At the TASK level, O_i near the Al2O3/GaN(0001) interface (0.2 Å into the amorphous Al2O3 from interface 2, the N face, (000-1), of GaN against Al2O3, bonded to 3 Al at charge 0, bonded to 4 Al at charge -2) (remark: one site in one model; the defect moves or rebonds away from this site; its depth differs with its charge; the same calculation in HSE06 missed its lab check) shows an energy of the 0/-2 transition level relative to the valence-band edge of GaN of 1.15 eV.